First-principles data

Crystal & Symmetry & Case & Theory & Remark & Result \\
\hline
Mg2Cd4ZnSe7 & R3m & neutral Cd vacancy (site 3 of 4), 42-atom cell & PBEsol & doubtful & net spin magnetic moment per cell 0.226 Bohr magnetons; maximum local spin moment 0.079 Bohr magnetons \\
Ba2Sr2HfTiS8 & Amm2, orthorhombic & - & PBEsol & - & computed VBM–CBM gap 0.17 eV \\
Fe4CoAl & P4/mmm, tetragonal & neutral aluminum on the iron site (Al_Fe) (14-fold site), 24-atom simulation cell, with respect to the elemental phases & r²SCAN+rVV10 & - & formation energy E_f -0.09 eV \\
Zr2NbSe6 & - & substitutional arsenic impurity at the selenium site (As_Se) (next to 1 Nb and 2 Zr) in a sheet, 1 of 18 replaced & MS0 & - & vacuum work function 5.18 eV \\
La2Y2BiSb & Imma, orthorhombic & - & r²SCAN & - & average distance d_avg from Sb to the 9 nearest atoms 3.348 Å \\
PtAuCuIn & I-4m2, tetragonal & - & PBEsol & - & E_form -0.23 eV per atom \\
Ba2OHI & C2/m, monoclinic & - & PBEsol & - & E_form -1.89 eV per atom \\
RuPt4Cu2Al & P4/mmm, tetragonal & neutral aluminum on the copper site (Al_Cu) (next to 4 Al and 8 Pt), 32-atom simulation cell & PBEsol & - & mean density of states in a window of roughly ±0.4 eV centred on EF 0.922 states/eV per atom \\
Th2S2SeH2 & R-3m, rhombohedral & sheet, 3L & optB86b-vdW & - & electron affinity χ 4.65 eV \\
Na2SnF6 & P4_2/mnm, tetragonal & neutral interstitial sodium (Na_i), 36-atom simulation cell & PBEsol+D3(BJ) & - & computed maximum bandgap in the neighbourhood of the Fermi energy 4.723 eV; computed energy separation between the highest filled and lowest empty states 0.000 eV \\
TiIr2(100) surface & Cmmm, orthorhombic & film thickness 7.7 Å & r²SCAN & - & vacuum work function 4.77 eV \\
BaSr & - & (001) film, about 10 Å thick, with Ca for the outermost Sr & r²SCAN & - & mean density of states in a window of roughly ±0.2 eV centred on EF 1.392 states/eV per atom \\